Computed values

Pb4SSe2Te [R3m, rhombohedral], Se_Te^{×}, calculated in a cell of 32 atoms by HSE06 (remark: doubtful: the cells may differ in a second way, such as a distortion that only some of them made, so their differences needn't come from the stated change) => calculated widest gap in the density of states around EF 0.802 eV, calculated HOMO-LUMO gap 0.802 eV
ZrCoNiSn [F-43m, cubic], (110) surface plane, 11.0 Å thick film by PBEsol => DOS near EF (about ±0.2 eV) 0.779 states/eV per atom
TiVC2, film, in (11-20) orientation,, ~7 Å thick, indexed on the ordered crystal's axes by PBEsol => total magnetic moment per atom 0.13 μB/atom
Zr4Cu3AuAlGa3 [R3m, rhombohedral] by PBEsol => compression modulus 124 GPa